Simulation summary

Ir(C2H4)(CO)3* on Ir(111)
functional: r2SCAN+rVV10//rev-vdW-DF2
remark: the same calculation in rev-vdW-DF2 missed its lab check; a ligand is bound by another atom than usual; some starts fell apart, so it may be short-lived
formation energy ΔEf with respect to solid iridium and gaseous CH4, H2O and H2: 5.11 eV

monoclinic HfO2, Re-for-Hf substitution, net spin 3 μB at charge -2 and 2 μB at charge -3, in a metastable form at charge -3
functional: r2SCAN
remark: one charge is never the lowest (negative U); the spin is unsure; one charge would lose its carrier to a band; such values missed their lab check
relaxation energy in charge state -2, from the equilibrium geometry of charge state -3: 0.92 eV
Huang–Rhys factor on the q = -2 potential energy surface, starting from the q = -3 structure: 33
ħω_eff, charge state q = -2, along the -2/-3 configuration coordinate: 21 meV
ħω_eff, charge state q = -3, along the -2/-3 configuration coordinate: 18 meV

one Ca atom on a free-standing 1H-WS2 monolayer with a top-bottom S vacancy pair at the closest possible separation, where it lands
functional: r2SCAN+rVV10
remark: this method missed its lab check
out-of-plane distance from the center plane of the sheet: 2.61 Å

aqueous conversion of [In(C2H7NO)(H2O)4]³⁺ (octahedral, singlet, ligand bound by 1 alcohol OH and 1 amine N, protonated at coordinated alcohol O) to [In(C2H8NO)(OH)(H2O)4]³⁺ (octahedral, singlet, ligand bound by 1 alcohol OH, protonated at amine N and coordinated alcohol O), balanced by liquid water; ligand, in any protonation state: ethanolamine
functional: ωB97M-V/SMD//B3LYP-D4 with 12 explicit outer waters and a learned potential's vibrations
remark: not checked against measurements; unsure by about 10 kJ/mol; a structure keeps a stray imaginary mode
ΔG° at 25 °C: 7.0 kJ mol⁻¹

the gas-phase dissociation FeF3⁺ → FeF2⁺ + F
functional: ωB97M-V//ωB97X-D3(BJ)
remark: not checked against measurements
E_diss at 0 K: 1.56 eV

gas-phase dissociative electron attachment e⁻ + GeMe(OMe) → GeMe⁻ + OCH3
functional: B2GP-PLYP-D3(BJ)//ωB97X-D3(BJ)
remark: not checked against measurements
0 K thermochemical limit for the reaction: 3.17 eV

In-Zn-O in the amorphous phase (In:Zn at. ratio 1:3), In atom (neighbours O at 2.12, 2.16, 2.21 and 2.24 Å; nearest metal Zn at 3.02 Å; 1.76 Å from the defect) with the most spin in its sphere at an O vacancy (charge +1; the missing O was bonded to 2 In and 2 Zn; nearest metals In at 1.8 Å, Zn at 2.3 Å, In at 2.6 Å, Zn at 3.2 Å and Zn at 3.3 Å)
functional: HSE06 on r2SCAN geometries
remark: a learned potential made the glass; it may ionize in a larger cell; this form is never the stable one in HSE06
l = 0 component of the spin population in the atom's PAW augmentation sphere: 0.155 electrons
spin-up minus spin-down p occupancy of the atom's PAW sphere: 0.084 electrons
spin-up minus spin-down d occupation in the atom's PAW sphere: 0.004 electrons

gas-phase ion-pair formation e⁻ + HfCl3(NHMe) → HfCl2(NHMe)⁺ + Cl⁻ + e⁻
functional: PBE0-D3(BJ)//ωB97X-D3(BJ)
remark: not checked against measurements
0 K thermochemical limit for the reaction: 8.62 eV

gas-phase dissociation FeCpH(CO)2⁻ → FeH(CO)2 + Cp⁻
functional: ωB97M-V//ωB97X-D3(BJ)
remark: not checked against measurements; the double hybrid and the other functionals disagree; a ground state's spin is unsure
E_diss at 0 K: 2.30 eV

H-covered Si0.5Ge0.5(001)-2×1, reaction H* + H* → H2(g) (recombinative desorption) at neighbouring atoms of two dimers in one row (Si-H and Si-H), 2.46 nm² cell
functional: transition-state theory on HSE06-D3(BJ)//r2SCAN+rVV10
remark: r2SCAN+rVV10 missed its lab check on barriers; one random arrangement of the alloy
log10 k (k in s⁻¹) at 400 °C: -3.1
log10 k (k in s⁻¹) at 600 °C: 0.9
log10 k (k in s⁻¹) at 800 °C: 3.4
log10 k (k in s⁻¹) at 1000 °C: 5.2

Cu2O(100) with a bridging OH density of 5.6 nm⁻², as a model of the native oxide on Cu, reaction Ru(tmm)(CO)3 → Ru(tmm)(CO)2* + CO (Ru(tmm)(CO)3 = tricarbonyl(trimethylenemethane)ruthenium) at a full inhibitor layer of acetylacetone (enol) (bound by Hacac + OH* → C5H7O2* + H2O; 2.8 per nm²), 1.43 nm² cell, gas at 10 Pa
functional: transition-state theory on optB88-vdW//r2SCAN+rVV10
remark: not checked against measurements; a higher saddle may lie on the way; from a constrained structure, not a true saddle; the constraint may raise the top; with estimated vibrations
base-10 logarithm of the per-site net rate in s⁻¹ at 150 °C, assuming no competing reactions: -33.4
base-10 logarithm of the per-site net rate in s⁻¹ at 250 °C, assuming no competing reactions: -27.2
base-10 logarithm of the per-site net rate in s⁻¹ at 350 °C, assuming no competing reactions: -23.0

InGaZnO4 (P2/m, monoclinic), native O interstitial, Ga and Zn ordered in rows, charge -1, spin 1/2, about Cs symmetry, nucleus: Ga with 5 O at 1.82 to 2.09 Å, 3.35 Å from the atom with the most spin
functional: PBEsol on HSE06 geometries
remark: this charge is never the stable one; the state is in doubt
CQ(⁶⁹Ga): 15.3 MHz
integrated spin magnetization in the atom's Voronoi volume: -0.001 electrons

quartz (SiO2) (P3_221, trigonal), N-for-O substitution, net spin 2 μB at charge +1 and 1 μB at charge 0
functional: DD-r2SCAN
generalized coordinate change ΔQ, charge states +1/0: 2.23 amu^½ Å
largest atom displacement on changing charge state, +1/0: 0.27 Å

CoBr + CO dissociation channel of the isolated CoBr(CO) molecule
functional: ωB97M-V//ωB97X-D3(BJ)
remark: not checked against measurements; unsure, as CCSD(T) disagrees
bond cleavage energy at 0 K: 1.52 eV

bond scission of adsorbed CH3C(C)CHC(CH3)CHO that gives CH3C(C)CHC(CH3)CO* and H* on ruthenium (0001)
functional: RPBE//rev-vdW-DF2
remark: not checked against measurements
ΔE_rxn (species adsorbed separately): -0.70 eV

polar orthorhombic (Pca21) Hf0.5Zr0.5O2 with Y on 6.25% of the cation sites and compensating vacancies on 1.56% of the O sites, (001) film at +3% biaxial strain, one quasi-random Hf15Zr15Y2O63 cell, uniform polarization reversal through the tetragonal structure
functional: LDA
remark: not checked against measurements; the tetragonal structure is no minimum here, so the path may pass by others
energy of the switched state referenced to the as-built state, dopants staying on the same sites: 12.7 meV per formula unit
half the switched polarization along c: 42.5 μC/cm²